DFT results

[r2SCAN meta-GGA] Ni₅Cu₂Ga in I4/mmm, tetragonal: colour CIELAB (L*) = 85, colour CIELAB (a*) = -1, colour CIELAB (b*) = 5, colour CIELAB (C*) = 5